First-principles data

GaBiTe2 (R-3m) was studied in PET-MAD-S 1.6 (machine-learned potential), where its bulk elastic modulus equals 33 GPa.

TiV3 (Cmcm) was studied in r2SCAN+rVV10, where its density of states within about 0.2 eV of the Fermi energy equals 1.539 states/eV per atom.

Within HSE06, a (100) film of EuZnSbF (about 8 Å thick) is found to have a largest local magnetic moment (spin contribution) of 6.855 Bohr magnetons.

A neutral O interstitial in Y6In2O (Fm-3m) (supercell size: 36 atoms) was studied in vdW-DF-cx, where its density of states within about 0.4 eV of the Fermi energy equals 0.827 states/eV per atom.

The (010) surface of Mg5VRh6 (Cmmm) (6.5 Å film) was studied in r²SCAN, where its avg. NN distance r_NN equals 2.552 angstrom, its distance between the top and bottom atomic planes of the slab equals 4.755 angstrom and its separation of the closest pair of atoms equals 2.434 angstrom.

Within HISS, TlAu3O6 (C2/m) is found to have a calculated direct band gap of 3.484 eV and a hole effective mass (harmonic mean over directions) of 1.229 mₑ.

Within HSE06, Si on the In site in V4InAlC2 (P-6m2) (1/4 substitution) is found to have a density of states within about 0.4 eV of the Fermi energy of 0.411 states/eV per atom.

Within GGA-PBEsol, Cs on the K site (site 2 of 3) in K3NaCu2P2 (Pm) (1/12 substitution) is found to have an energy of substitution of 0.39 eV.

The (11-20) face of KHBr2 (P63/mmc) (t_film = 12.8 Å) was studied in GGA-PBEsol, where its EA equals 1.87 eV.

Within GGA-PBEsol, Rb2AuBr4 (P4/mmm) is found to have a calculated band gap of 0.00 eV.

Within HSE06, the (100) surface of Au8Ag3 (C2/m) (8.8 Å film) is found to have a density of states within about 0.2 eV of the Fermi energy of 0.255 states/eV per atom.

Within HSE06, Rb3LaCl6 (C2/m) is found to have a length of lattice vector a of 13.87 angstrom, a lattice parameter b of 8.181 angstrom, a unit-cell edge length c of 8.117 angstrom, a ρ of 2.641 g/cc, an avg. NN distance r_NN of 2.936 angstrom and an interaxial angle β in the conventional cell of 123.9 degrees.

MgGeN2 (I-42d) was studied in GGA-PBEsol, where its θ_D from the mean sound velocity equals 617.0 K.

Within HSE06, the (100) face of MgAl2GeN4 (I-42m) (t_film = 6.8 Å) is found to have an ionization potential (IP) of 6.47 eV.

Within GGA-PBEsol, H on the O site (site 4 of 4) in Ba2ZnSi2O7 (C2/c) (1/14 substitution) is found to have a net spin magnetisation per cell of 1 Bohr magnetons and a largest local magnetic moment (spin contribution) of 0.097 Bohr magnetons.

Cs3RbLi4Si2O8 (P1) was studied in MS-PBEl (remark: doubtful: it includes the strain energy of another functional's geometry), where its ΔH_f equals -2.15 eV/atom.

Bi on the Si site in Cu2CdSiSe2Te2 (C2) (1/5 substitution) was studied in DSH, where its calculated largest gap near E_F equals 0.798 eV and its largest local magnetic moment (spin contribution) equals 0.160 Bohr magnetons.

Within LDA, Ca on the Ti site in TiCu2Al (Fm-3m) (1/8 substitution) is found to have a density of states within about 0.4 eV of the Fermi energy of 0.388 states/eV per atom.

The (11-20) face of Ba2AgSi (R3m) (t_film = 4.6 Å) was studied in HSEsol, where its workfunction equals 2.47 eV.

Within GW (G0W0 from r2SCAN), MgNiF5 (C2/c) (remark: not the ground state; doubtful) is found to have a calculated largest gap near E_F of 3.513 eV.

LaScP (I4/mmm) was studied in r2SCAN+SOC, where its density of states within about 0.2 eV of the Fermi energy equals 1.185 states/eV per atom.

The (010) face of YAsS (Pnma) (t_film = 9.4 Å) was studied in r²SCAN, where its surface formation energy equals 1.31 J/m^2.

The (010) face of Pb5Se4Te (Immm) (t_film = 9.3 Å) was studied in HSE06, where its ionization potential (IP) equals 4.79 eV.

Au on the Pd site in SrCa2Pd2 (P4/mbm) (1/12 substitution) was studied in HSEsol, where its density of states within about 0.4 eV of the Fermi energy equals 0.362 states/eV per atom.